[r2SCAN+rVV10] Ba2SiSe3S (P21/m): elastic shear modulus = 14.5 GPa, Young's modulus = 37.5 GPa, Poisson's ratio = 0.29, D_calc = 4.63 g cm⁻³, bulk modulus (K) = 28.6 GPa, universal elastic anisotropy (AU) = 2.5
[r2SCAN] Mg2SrBa3Si4O14 (Cm, #8): elastic shear modulus = 44.6 GPa, Young's modulus = 115 GPa, Poisson's ratio = 0.29, D_calc = 4.12 g cm⁻³, bulk modulus (K) = 90.9 GPa, universal elastic anisotropy (AU) = 0.05
[r2SCAN+rVV10] AuYTe2 (Ima2, #46): elastic shear modulus = 28.5 GPa, Young's modulus = 72.0 GPa, Poisson's ratio = 0.26, D_calc = 8.19 g cm⁻³, bulk modulus (K) = 48.2 GPa, universal elastic anisotropy (AU) = 0.96
[r2SCAN] Au4AgSr2Ge3 (P-4m2, #115): elastic shear modulus = 19.5 GPa, Young's modulus = 54.0 GPa, Poisson's ratio = 0.39, D_calc = 9.81 g cm⁻³, bulk modulus (K) = 79.6 GPa, universal elastic anisotropy (AU) = 0.64
[r2SCAN] Ti2Co3Ge (P63/mmc): elastic shear modulus = 44.7 GPa, Young's modulus = 125 GPa, Poisson's ratio = 0.39, D_calc = 7.64 g cm⁻³, bulk modulus (K) = 190 GPa, universal elastic anisotropy (AU) = 1.1
[r2SCAN] AuSrGe2 (Cmcm, #63): elastic shear modulus = 20.2 GPa, Young's modulus = 55.1 GPa, Poisson's ratio = 0.36, D_calc = 7.77 g cm⁻³, bulk modulus (K) = 64.1 GPa, universal elastic anisotropy (AU) = 2.1
[r2SCAN] CuSmSb2 (P4/nmm, #129): elastic shear modulus = 31.9 GPa, Young's modulus = 83.8 GPa, Poisson's ratio = 0.31, D_calc = 8.08 g cm⁻³, bulk modulus (K) = 73.7 GPa, universal elastic anisotropy (AU) = 0.67
[r2SCAN] BiZn4Ag8 (I4/mmm, #139): elastic shear modulus = 27.2 GPa, Young's modulus = 74.6 GPa, Poisson's ratio = 0.37, D_calc = 9.76 g cm⁻³, bulk modulus (K) = 95.0 GPa, universal elastic anisotropy (AU) = 0.16
[r2SCAN+U] Sr2V3O9H (P2_1/m, #11): elastic shear modulus = 40.8 GPa, Young's modulus = 106 GPa, Poisson's ratio = 0.30, D_calc = 4.15 g cm⁻³, bulk modulus (K) = 88.9 GPa, universal elastic anisotropy (AU) = 0.51
[r2SCAN] CdLiKS2 (P3m1, #156): elastic shear modulus = 21.2 GPa, Young's modulus = 53.4 GPa, Poisson's ratio = 0.26, D_calc = 3.17 g cm⁻³, bulk modulus (K) = 36.7 GPa, universal elastic anisotropy (AU) = 0.22
[r2SCAN] SnZnP14 (Pnma, #62): elastic shear modulus = 21.6 GPa, Young's modulus = 52.2 GPa, Poisson's ratio = 0.21, D_calc = 3.02 g cm⁻³, bulk modulus (K) = 22.6 GPa, universal elastic anisotropy (AU) = 2.9
[r2SCAN] Mg4Y3 (I4/mmm, #139): elastic shear modulus = 25.2 GPa, Young's modulus = 62.5 GPa, Poisson's ratio = 0.24, D_calc = 3.17 g cm⁻³, bulk modulus (K) = 40.2 GPa, universal elastic anisotropy (AU) = 2.0